## Cl4 Ga1 Hg1 in P-1, No. 2, uniaxial strain ∥ [100]: +2.4%
HSE06+D3 results
unit-cell parameter a: 6.702 Å
lattice parameter b: 6.738 Å
c lattice constant: 9.399 Å
D_calc: 3.822 g/cm³
mean NN distance: 2.237 Å
d_min(Hg–first shell): 2.496 Å

## N3 Ti2 Zr1 in I4/mmm, No. 139, -2.25% strain along [110], no Poisson relaxation
MVS results
D(E) averaged from about 0.2 eV below to about 0.2 eV above EF: 0.367 states/eV per atom

## Cl2 Cr1 F4 La1 in I4/mmm, No. 139, (001)-plane biaxial strain: -1%
r²SCAN+rVV10 results
largest local magnetic moment (spin contribution): 2.516 Bohr magnetons
orbital moment of the most magnetic element: -0.029 Bohr magnetons
strain energy per atom: 2.971 meV atom⁻¹
average of the two in-plane principal stresses (tension taken as positive): -2.154 GPa

## B3 In4 P7 in Imm2, No. 44, at a pressure of 3 GPa
hybrid DFT (HSE06) results
calculated E_gap: 1.08 eV

## As1 C2 V4 Zn1 in P-6m2, No. 187, uniaxial strain ∥ [11-20]: -1.5%
hybrid DFT (HSE06) results
D(E) averaged from about 0.2 eV below to about 0.2 eV above EF: 0.369 states/eV per atom
strain energy per atom: 2.645 meV atom⁻¹
σ (uniaxial, tension positive): -4.902 GPa

## In1 Ni1 Y1 in C2/m, No. 12
vdW-DF-cx results
remark: doubtful: it includes the strain energy of another functional's geometry
formation enthalpy: -0.48 eV per atom

## As1 Cd1 K1 Na1 Sb1 Zn1 in P3m1, No. 156
PET-OMAD-S (machine-learned potential) results
formation enthalpy: -0.34 eV per atom

## Ir2 Mn1 Sn1 in Fm-3m, No. 225
MACE-MPA-0 (machine-learned potential) results
remark: doubtful: the cell is unstable against strain in DFT
stiffness matrix element C11: 153.1 GPa
stiffness matrix element C12: 227.5 GPa
stiffness matrix element C44: 101.0 GPa

## manganese aluminum (MnAl) in Pm-3m, No. 221
hybrid DFT (HSE06) results
magnetization M: 1.78 μB per atom

## SrCuO2 in P4/mmm, on the lattice of SrAgO2
DFT-PBEsol results
D(E) averaged from about 0.2 eV below to about 0.2 eV above EF: 0.348 states/eV per atom
Fermi velocity averaged over the Fermi surface: 4.019 10⁵ m/s
arithmetic mean of the Voigt and Reuss shear moduli: 41.77 GPa
VRH-averaged elastic modulus E: 102.9 GPa
stiffness matrix element C11: 114.2 GPa
stiffness matrix element C12: 78.80 GPa

## Ge12 Si1 Sn3 in P3m1, No. 156
GFN1-xTB (tight binding) results
lowest zone-centre optic mode frequency (negative when imaginary): 23.16 cm-1

## C5H5N3O in P-1, No. 2, at a pressure of 4 GPa
r²SCAN+D3(BJ) results
d_max from N to its first coordination shell: 1.333 Å
volumetric change: -14.67 %

## Al1 Cu2 In1 O4 in P2/m, No. 10, +1% biaxial strain in (100), no Poisson relaxation
DFT (r2SCAN) results
remark: doubtful
hole effective mass (harmonic mean over directions): 1.213 m₀

## Au1 Cu1 In2 Ni2 in P-6m2, No. 187
hybrid DFT (HSE06) results
formation enthalpy: 0.02 eV per atom

## At3 Bi1 in R-3, No. 148
vdW-DF2 results
average electron effective mass: 0.40 m₀

## Mg6 Se1 Te5 in C2/m, No. 12, uniaxial strain ∥ [010]: -2.4%
hybrid DFT (HSE06) results
calculated E_gap: 1.00 eV

## C8H26Al2N4 in P-1, No. 2
r²SCANh results
calculated E_gap: 4.83 eV

## ZrTiSe2Te2 in P3m1, at 3 GPa
TM results
D(E) averaged from about 0.2 eV below to about 0.2 eV above EF: 0.339 states/eV per atom

## SrCa3Ir2Ag2N2 in Pmna
r²SCAN+SOC results
D(E) averaged from about 0.4 eV below to about 0.4 eV above EF: 0.377 states/eV per atom
ΔE relative to the Fmmm configuration: -4.244 meV atom⁻¹

## Ti2CrPt9 in P4/mmm, -2% biaxial strain in the (110) plane
DFT-PBEsol results
strain perpendicular to the (110) plane: 1.861 %

## Co1 Sc2 Ta1 in Imm2, No. 44
PET-OMAD-S (machine-learned potential) results
volume: 17.6 Å³/atom

## Cu1 Ta3 in Cmmm, No. 65, at a pressure of 8 GPa
DFT-PBEsol results
volume: 15.6 Å³/atom

## holmium polonide (HoPo) in I4/mmm, No. 139, +3% biaxial strain in (001), no Poisson relaxation
hybrid DFT (HSE06) results
remark: doubtful: the cells may be in different spin or electronic states, so their differences needn't come from the stated change
largest local magnetic moment (spin contribution): 3.046 Bohr magnetons

## HfTaNb2Ni4Si8 in I4mm, spins ferromagnetic
DFT-PBEsol results
volume: 13.7 Å³/atom

## Al1 Ba2 Co1 in R3m, No. 160
hybrid DFT (HSE06) results
formation enthalpy: 0.23 eV per atom

## As8 Ge1 Mg4 Sn3 in P1, No. 1
TPSS results
average electron effective mass: 0.08 m₀

## Ag1 V3 in Pm-3m, No. 221
PET-OMAD-S (machine-learned potential) results
volume: 13.9 Å³/atom

## C10H22MnN4O16P4 in P-1, at 2.5 GPa
r²SCAN+rVV10 results
lowest zone-centre optic mode frequency (negative when imaginary): 66.60 cm-1

## S1 Se2 Te1 Zn4 in I-42m, No. 121
SCAN+rVV10 results
formation enthalpy: -0.72 eV per atom

## CO2 in Pbcn, -0.75% biaxial strain in the (100) plane
DFT (r2SCAN) results
calculated minimum vertical band gap: 7.247 eV

## C2H4As4 in Cc, No. 9
rVV10 results
remark: without LO-TO splitting
highest Γ-point phonon frequency: 2975 cm-1

## Bi2 Ge2 Te5 in P1, No. 1, ordered P1 structure with 56% unlike-atom pairs
PET-OMat-S (machine-learned potential) results
volume: 34.2 Å³/atom